Simulation summary

decomposition of surface-bound NH$_{3}$ to surface-bound NH$_{2}$ and H on Mo(110) with 1.7 coadsorbed C$_{6}$H$_{6}$ per nm², slab area 1.75 × 10⁻¹⁴ cm² per cell by harmonic transition-state theory on RPBE//rev-vdW-DF2 → decadic logarithm of the forward rate coefficient in s⁻¹ at 200 °C 7.3, decadic logarithm of the forward rate coefficient in s⁻¹ at 300 °C 8.1, decadic logarithm of the forward rate coefficient in s⁻¹ at 400 °C 8.7, log10 k$_{b}$ (s⁻¹ per site, unit coverages) at 300 °C 1.1
elementary step cyclo[CH(O)CH$_{2}$CHCHCHCH]* + O* -> cyclo[CCHCH$_{2}$CH(O)CHCH]* + OH* on the Ru(10-15) surface by harmonic transition-state theory on optB88-vdW//rev-vdW-DF2 (remark: the same calculation in rev-vdW-DF2 missed its lab check on barriers) → log10 of the forward rate constant in site⁻¹ s⁻¹ at 200 °C and unit coverages -1.0, log10 of the forward rate constant in site⁻¹ s⁻¹ at 300 °C and unit coverages 1.4, log10 of the forward rate constant in site⁻¹ s⁻¹ at 400 °C and unit coverages 3.2, log10 k$_{b}$ (s⁻¹ per site, unit coverages) at 300 °C 5.9